Computed values

Within DFT (PBE), monoclinic Y₃AlO₆ [Cm, #8] is found to have a density of 4.356 g/cm³, a mean distance to the nearest neighbour of 2.028 Å, a lattice constant a of 12.12 Å, a lattice constant b of 3.402 Å, a lattice constant c of 7.549 Å and a β of the conventional cell of 107.3 °.
cubic perovskite KMnF3 [Pm-3m] was studied in HSE06 hybrid DFT, where its net moment equals 0.0 μB/atom.
HgSn2Zn3O6 [Pmm2] (at 6 GPa) was studied in r²SCAN+rVV10, where its theoretical band gap equals 0.0 eV.
Within DFT (PBE), a nanosheet of ordered ZrS₀.₂₅Se₁.₇₅ (ε_biax = -1.5% in plane) is found to have an electron affinity of 5.2 eV.
Within PET-OMAD-S (machine-learned potential), rhombohedral ordered Cd₀.₅Hg₀.₅S₀.₅Se₀.₅ [R3m, #160] (uniaxial strain ε = +2.4% along [0001]) is found to have an energy relative to the unstrained cell of 2.907 meV/atom and a uniaxial stress, positive in tension of 1.487 GPa.
Within DFT (PBEsol), monoclinic In₂Ga₃AlAs₆ [Cm, #8] is found to have a theoretical smallest direct gap of 0.153 eV.
Within PET-OMat-S (machine-learned potential), hexagonal Pt₂Si₃ [P6₃/mmc, #194] is found to have a volume of 16 Å³/atom.
Within DFT (PBE), hexagonal VMoGe₄ [P6₂22, #180] is found to have a net moment of 0.1 μB/atom.